[HSE06 hybrid DFT] KAl3Si in I4mm: calculated band gap Eg = 0.0 eV
[r2SCAN+rVV10] NiP (nickel phosphide) in Pbca, orthorhombic: calculated band gap Eg = 0.0 eV